DFT results

ordered Ba₀.₅Ca₀.₅Pd₂Sb₂ (I4/mmm, tetragonal) / PET-OMAD-S (machine-learned potential) (remark: without LO-TO splitting) / top optical phonon 202 cm⁻¹
PbHgSSe (P3m1, trigonal) / PET-OMat-S (machine-learned potential) (remark: without LO-TO splitting) / top optical phonon 223 cm⁻¹